Simulation summary

We ran HSE06 + SOC on holes in SrSnOTe (Pnma) and found that its 900 K Seebeck coefficient when doped to 1e+18 carriers per cubic centimeter is 606 uV/K, its 900 K Seebeck coefficient when doped to 1e+19 carriers per cubic centimeter is 409 uV/K, its 900 K Seebeck coefficient when doped to 1e+20 carriers per cubic centimeter is 218 uV/K and its 900 K Seebeck coefficient when doped to 1e+21 carriers per cubic centimeter is 62 uV/K.
We ran r²SCAN on Ga7AlAs8 (F-43m) and found that its pressure derivative of the highest mode frequency is 6.4 cm-1/GPa, its Grueneisen coefficient of the highest-lying vibrational mode is 1.30, its smallest Gruneisen parameter of phonon modes at 50 cm-1 and above is -1.1 and its K is 73 GPa.